Computed values

[r²SCAN] Ge2N2O (space group Cmc2_1, no. 36), -2% strain applied along the [010] axis (remark: without LO-TO splitting): maximum zone-center phonon frequency (no LO-TO splitting) = 911 cm^-1